According to r2SCAN, BiCl5 [P6_3/mmc, No. 194] has an electron effective mass of 0.41 electron masses. At the r2SCAN+D3(BJ) level, Hf2TiTe6 [C2/m, No. 12] (under biaxial strain of +2% in the (100) plane) shows a density of states within about 0.2 eV of the Fermi level of 0.255 states/eV per atom, an energy relative to the unstrained cell of 3.018 meV/atom and a mean in-plane stress, positive in tension of 0.778 GPa.